According to r²SCAN on HSE06 geometries, B at the Ga position adjacent to a vacant Ga site in GaN (charge -1, spin 1, about C1 symmetry, nucleus: Ga with 4 N at 1.92 to 1.96 Å, 5.26 Å from the atom with the most spin) has an e²qQ/h for ⁶⁹Ga of 11.8 MHz and a Voronoi atomic spin population ρ of -0.007 electrons.